DFT results

| Compound | Symmetry | Method | Remark | Result |
|---|---|---|---|---|
| BaCoF5 | C2/m | DFT-HSE06 | - | calculated least direct gap 4.06 eV |
| rhombohedral HfNa3S8Y3 | R-3m, No. 166 | DFT-r2SCAN | - | formation energy -2.08 eV per atom |
| trigonal As2HfMn | P-3m1, No. 164 | DFT-r2SCAN | - | shear modulus 60.0 GPa; Young's modulus 147 GPa; Poisson ratio 0.22; density 8.38 g/cm³; hydrostatic bulk modulus 88.9 GPa; universal anisotropy index 0.21 |
| BeSiO3 | Ibam | r²SCAN shifted to the HSE06 gap | - | onset of direct absorption at 1 per μm 8.87 eV; calculated onset above band gap 1.32 eV; onset of direct absorption at 10 per μm 9.35 eV; direct absorption at 589 nm 0.00 per μm; efficiency of an ideal solar cell 0.5 μm thick by direct absorption 0.0 % |
| hexagonal AsPdSc | P-62m, No. 189 | DFT-r2SCAN | - | calculated band gap 0.00 eV |
| monoclinic B2Cl8Sr | C2/c, No. 15 | r²SCAN+rVV10 | - | nearest neighbours (B–Cl) 1.79 Å; nearest neighbours (Sr–Cl) 2.93 Å |
| W3Mo3Al2 | R32 | DFT-r2SCAN | metallic, and in good metals electrons carry most of the heat | electronic thermal conductivity by Wiedemann Franz at 300 K 29 W/(m K); bulk over shear modulus 1.78; longitudinal sound speed 6.01 km/s; transverse sound speed 3.41 km/s; mean sound speed 3.79 km/s; Debye temperature 455 K; minimum lattice thermal conductivity 1.2 W/(m K) |
| orthorhombic Ca2Cl5In | Cmcm, No. 63 | r²SCAN+rVV10 | - | energy above hull 34 meV/atom; cohesive energy 4.03 eV/atom; density 2.71 g/cm³ |
| tetragonal BiScSe | P4/nmm, No. 129 | r²SCAN+rVV10 | - | elastic constant (C11) 117 GPa; elastic constant (C12) 41.0 GPa; elastic constant (C13) 21.3 GPa; elastic constant (C33) 99.3 GPa; elastic constant (C44) 22.8 GPa; elastic constant (C66) 59.3 GPa |
| Zr2MnGe2 | C2/m | DFT-r2SCAN | - | mean Bader basin volume (Zr) 16.1 Å³; mean Bader basin volume (Mn) 14.1 Å³; mean Bader basin volume (Ge) 21.4 Å³ |
| monoclinic AgIn | C2/m, No. 12 | DFT-r2SCAN | - | permittivity at 633 nm (ε1) -23; permittivity at 633 nm (ε2) 21 |
| hexagonal In3IrSi2Y3 | P-62m, No. 189 | DFT-r2SCAN | - | mean Bader charge (Y) 1.62 e; mean Bader charge (Ir) -1.81 e; mean Bader charge (In) 0.05 e; mean Bader charge (Si) -1.60 e |